Q: What does LC-ωPBE-D3(BJ)/SMD//B3LYP-D4 with no outer waters give for the aqueous conversion of [TiCl2(OH)2(H2O)2]⁻ (distorted octahedral, doublet) to [TiCl2(OH)2]⁻ (tetrahedral, doublet) (water gained or lost referenced to the liquid) (remark: not checked against measurements)?
A: The standard Gibbs energy change at 25 °C is 4.0 kJ/mol.

Task: estimate the ωB97M-V/SMD//B3LYP-D4 with no outer waters result for the aqueous conversion of [Ca(C6H6O7)(H2O)5] (dodecahedral, singlet, ligand bound by 1 alcohol OH and 2 carboxyl O, protonated at carboxyl O and coordinated alcohol O) to [Ca(C6H6O7)(H2O)6] (capped trigonal prismatic, singlet, ligand bound by 1 carboxyl O, protonated at alcohol O and carboxyl O) (balanced by liquid water; ligand, in any protonation state: citrate) (remark: not checked against measurements).
Answer: standard Gibbs energy change at 25 °C 17.0 kJ/mol

Q: What does ωB97M-V/SMD//B3LYP-D4 with 12 explicit outer waters and a learned potential's vibrations give for the aqueous conversion of [RuO2(C4H4O6)(H2O)] (trigonal bipyramidal, triplet, ligand bound by 1 alcohol O and 1 carboxyl O, protonated at alcohol O and carboxyl O) to [RuO(C4H4O6)(OH)2] (square pyramidal, singlet, ligand bound by 2 alcohol O, protonated at carboxyl O ×2) (balanced by liquid water; ligand, in any protonation state: L-tartrate) (remark: not checked against measurements; unsure by about 10 kJ/mol)?
A: The standard Gibbs energy change at 25 °C is 0.0 kJ/mol.

Task: estimate the r²SCAN-D4/SMD//B3LYP-D4 with no outer waters result for the aqueous conversion of [CuF4(H2O)2]⁻ (octahedral, triplet) to [CuF4(H2O)]⁻ (square pyramidal, singlet) (water gained or lost referenced to the liquid) (remark: not checked against measurements).
Answer: standard Gibbs energy change at 25 °C 0.9 kJ/mol

Task: estimate the ωB97M-V/SMD//B3LYP-D4 with no outer waters result for the aqueous conversion of [Ru(NH3)2(H2O)4]⁴⁺ (octahedral, triplet) to [Ru(NH3)2(H2O)5]⁴⁺ (capped trigonal prismatic, singlet) (water gained or lost referenced to the liquid) (remark: not checked against measurements).
Answer: standard Gibbs energy change at 25 °C 32.2 kJ/mol

Q: What does LC-ωPBE-D3(BJ)/SMD//B3LYP-D4 with no outer waters give for the aqueous conversion of [Ti(H2PO4)(H3PO4)(OH)(H2O)3]²⁺ (octahedral, singlet, ligand bound by 2 phosphoryl O, protonated at phosphoryl O ×5) to [Ti(H3PO4)2(OH)2(H2O)2]²⁺ (octahedral, singlet, ligand bound by 2 phosphoryl O, protonated at phosphoryl O ×6) (balanced by liquid water; ligand, in any protonation state: phosphate) (remark: not checked against measurements)?
A: The standard Gibbs energy change at 25 °C is 16.7 kJ/mol.

Q: What does ωB97M-V/SMD//B3LYP-D4 with no outer waters give for the aqueous conversion of [Hg(C6H5N3)(H2O)5]²⁺ (distorted octahedral, singlet, ligand bound by 1 ring N, protonated at ring N) to [Hg(C6H5N3)(H2O)4]²⁺ (square pyramidal, singlet, ligand bound by 1 ring N, protonated at ring N) (balanced by liquid water; ligand, in any protonation state: benzotriazole) (remark: not checked against measurements)?
A: The standard Gibbs energy change at 25 °C is -1.5 kJ/mol.

Task: estimate the ωB97M-V/SMD//B3LYP-D4 with 12 explicit outer waters and a learned potential's vibrations result for the aqueous conversion of [Ce(HO2)(O2)(H2O)5]⁺ (capped square antiprismatic, singlet, ligand bound by 3 O and 1 OH, protonated at coordinated O) to [Ce(HO2)(O2)(H2O)4]⁺ (dodecahedral, singlet, ligand bound by 3 O and 1 OH, protonated at coordinated O) (balanced by liquid water; ligand, in any protonation state: peroxide) (remark: not checked against measurements; unsure by about 10 kJ/mol).
Answer: standard Gibbs energy change at 25 °C 0.0 kJ/mol

Q: What does PBE0-D3(BJ)/SMD//B3LYP-D4 with no outer waters give for the aqueous conversion of [Bi(NO3)2(H2O)4]⁺ (distorted dodecahedral, singlet, ligand bound by 4 O) to [Bi(NO3)2(H2O)5]⁺ (dodecahedral, singlet, ligand bound by 3 O) (balanced by liquid water; ligand, in any protonation state: nitrate) (remark: not checked against measurements)?
A: The standard Gibbs energy change at 25 °C is 6.1 kJ/mol.

Q: What does r²SCAN-D4/SMD//B3LYP-D4 with no outer waters give for the aqueous conversion of [Ta(C2O4)3(H2O)2]⁻ (dodecahedral, singlet, ligand bound by 6 carboxyl O) to [Ta(C2HO4)(C2O4)2(OH)(H2O)]⁻ (pentagonal bipyramidal, singlet, ligand bound by 5 carboxyl O, protonated at carboxyl O) (balanced by liquid water; ligand, in any protonation state: oxalate) (remark: not checked against measurements)?
A: The standard Gibbs energy change at 25 °C is 10.2 kJ/mol.

Q: What does r²SCAN-D4/SMD//B3LYP-D4 with no outer waters give for the aqueous conversion of [Bi(C2H3O2)2(H2O)5]⁺ (distorted dodecahedral, singlet, ligand bound by 3 carboxyl O) to [Bi(C2H3O2)2(H2O)3]⁺ (capped trigonal prismatic, singlet, ligand bound by 4 carboxyl O) (balanced by liquid water; ligand, in any protonation state: acetate) (remark: not checked against measurements)?
A: The standard Gibbs energy change at 25 °C is -12.3 kJ/mol.

Task: estimate the ωB97M-V/SMD//B3LYP-D4 with no outer waters result for the aqueous conversion of [Cd(C2H8N2)2(H2O)2]²⁺ (distorted octahedral, singlet, ligand bound by 4 amine N) to [Cd(C2H8N2)2]²⁺ (tetrahedral, singlet, ligand bound by 4 amine N) (balanced by liquid water; ligand, in any protonation state: ethylenediamine) (remark: not checked against measurements).
Answer: standard Gibbs energy change at 25 °C 1.6 kJ/mol

Task: estimate the PBE0-D3(BJ)/SMD//B3LYP-D4 with no outer waters result for the aqueous conversion of [In(C3H4N2)2(OH)(H2O)3]²⁺ (octahedral, singlet, ligand bound by 2 ring N, protonated at ring N ×2) to [In(C3H4N2)2(OH)(H2O)2]²⁺ (trigonal bipyramidal, singlet, ligand bound by 2 ring N, protonated at ring N ×2) (balanced by liquid water; ligand, in any protonation state: pyrazole) (remark: not checked against measurements).
Answer: standard Gibbs energy change at 25 °C 17.2 kJ/mol

Task: estimate the PBE0-D3(BJ)/SMD//B3LYP-D4 with no outer waters result for the aqueous conversion of [Ba(H2O)9]²⁺ (tricapped trigonal prismatic, singlet) to [Ba(H2O)7]²⁺ (capped trigonal prismatic, singlet) (water gained or lost referenced to the liquid) (remark: not checked against measurements).
Answer: standard Gibbs energy change at 25 °C -2.9 kJ/mol

Q: What does ωB97M-V/SMD//B3LYP-D4 with no outer waters give for the aqueous conversion of [Y(C5H7O2)(OH)(H2O)5]⁺ (square antiprismatic, singlet, ligand bound by 2 carbonyl O) to [Y(C5H7O2)(OH)(H2O)4]⁺ (pentagonal bipyramidal, singlet, ligand bound by 2 carbonyl O) (balanced by liquid water; ligand, in any protonation state: acetylacetonate) (remark: not checked against measurements)?
A: The standard Gibbs energy change at 25 °C is -3.2 kJ/mol.

Q: What does LC-ωPBE-D3(BJ)/SMD//B3LYP-D4 with no outer waters give for the aqueous conversion of [Cd(C2H5O7P2)(H2O)4]⁻ (octahedral, singlet, ligand bound by 2 phosphoryl O, protonated at alcohol O and phosphoryl O) to [Cd(C2H5O7P2)(H2O)3]⁻ (trigonal bipyramidal, singlet, ligand bound by 2 phosphoryl O, protonated at alcohol O and phosphoryl O) (balanced by liquid water; ligand, in any protonation state: 1-hydroxyethane-1,1-diphosphonate) (remark: not checked against measurements)?
A: The standard Gibbs energy change at 25 °C is 7.4 kJ/mol.